Crystal & Space group & Case & Functional & Remark & Result \\
\hline
C$_{16}$H$_{10}$N$_4$ & P-1 & - & r2SCAN+rVV10 & - & avg. Bader vol. (C) 9.6 Å^3; avg. Bader vol. (H) 6.2 Å^3; avg. Bader vol. (N) 15.2 Å^3 \\
Fe4DyGe2 & P4_2/mnm & - & DFT (r2SCAN) & 4f moments left out & d ln M/d ln V 0.70; modulus of hydrostatic compression 123 GPa \\
BaMnCl$_5$ & Cc & - & r2SCAN+U+rVV10 & - & average spin moment per Mn atom including induced moments 4 μB \\
SrMg$_{12}$ & I4/mmm & - & DFT (r2SCAN) & - & volume per atom 24.9 Å³/atom \\
Ta$_2$Co$_3$Ir$_3$ & Pmmm & - & DFT (r2SCAN) & - & N_5d(E$_F$) of Ta in states/(eV·Ta atom) 0.18; N_3d(E$_F$) of Co in states/(eV·Co atom) 0.78; N_5d(E$_F$) of Ir in states/(eV·Ir atom) 0.48 \\
ZrPt$_4$Zn$_3$ & Pmma & - & DFT (r2SCAN) & - & unscreened Drude plasma frequency ħω_p 4.30 eV; minimum unscreened plasma energy over polarizations 3.91 eV; first (lowest) plasmon energy 13.40 eV; −ε′/ε″ (633 nm) 0.14; solar absorptance at zero transmittance 41 %; T$_{vis}$ of a 10 nm film 25 % \\
LaCoZn$_2$Ga & P4/mmm & - & DFT (r2SCAN) & - & average spin moment per Co atom including induced moments 0.87 μB \\
NdPdSn & Pnma & 119Sn Mössbauer effect & DFT (r2SCAN) & - & isomer shift (IS) at the Sn site relative to CaSnO$_3$ or SnO$_2$ 1.74 mm/s; Sn Mössbauer ΔE$_Q$ -0.82 mm/s; principal EFG component V$_{zz}$ at the Sn site 9.95 ×10²¹ V/m²; asymmetry parameter of the electric field gradient at Sn 0.06 \\
Rb2Pu2TiS6 & C2/m & - & r2SCAN+rVV10 & - & nearest-neighbour bond length d(Ti–S) 2.48 Å; nearest-neighbour bond length d(Pu–S) 2.76 Å; nearest-neighbour bond length d(Rb–S) 3.27 Å \\
La$_6$P$_2$NSe$_3$ & C2/m & - & r2SCAN+rVV10 & - & volume per atom 26.2 Å³/atom \\
Cs4Mg2PbSn & Amm2 & - & DFT (r2SCAN) & - & hole mass along the b-axis 1.6 m_0; hole eff. mass (a direction) 2.8 m_0; m$_h$* (∥ c) 3.2 m_0 \\
Ba2Pt2Ge & C2/c & - & DFT (r2SCAN) & - & nearest-neighbour bond length d(Pt–Ge) 2.61 Å; nearest-neighbour bond length d(Ba–Pt) 3.20 Å \\